DFT results

At the DFT-r2SCAN level, an O atom (bonded to 3 In and 1 Zn; to 2 In and 1 Zn without the defect; 3.87 Å from the defect) at interstitial H (charge -1; as a hydroxyl; nearest metals In at 2.5 Å, In at 2.7 Å, Zn at 2.8 Å, In at 2.8 Å and In at 3.1 Å) in amorphous InGaZnO4 of low density (5.24 g/cm³) (remark: not checked against measurements; a learned potential made the glass; metals trap two of the electrons, and in HSE06 such forms are almost never as stable as charge +1; includes a lasting rearrangement of the glass; without the cell's charged background, about 0.2 eV higher per unit of positive charge; with the core hole its sign may differ) shows a ΔE_B(O 1s, initial state) with respect to the pristine-film O average of -0.24 eV and an initial-state O 1s core-level binding energy shift relative to the same atom in the defect-free structure of -0.60 eV.